{"formula": "tetragonal magnesium selenide (MgSe)", "sg": "No. 136", "xc": "HSE06", "theoretical least direct gap [eV]": 3.64, "theoretical band gap with spin-orbit coupling [eV]": 3.60, "expt.": "MgSe (zinc blende, F-43m): band gap 4.05 eV (300 K)"}
{"formula": "orthorhombic Ca5BC4Cl3", "sg": "No. 63", "xc": "HSE06", "theoretical least direct gap [eV]": 1.81, "theoretical band gap with spin-orbit coupling [eV]": 1.43}
{"formula": "cubic Fr2HoAgBr6", "sg": "No. 225", "xc": "r2SCAN+rVV10", "remark": "4f levels left out", "theoretical least direct gap [eV]": 4.29, "theoretical band gap with spin-orbit coupling [eV]": 3.64, "theoretical least direct gap with spin-orbit coupling [eV]": 4.21}
{"formula": "monoclinic La2MgNiO6", "sg": "No. 12", "xc": "HSE06", "theoretical least direct gap [eV]": 2.89, "theoretical band gap with spin-orbit coupling [eV]": 2.67}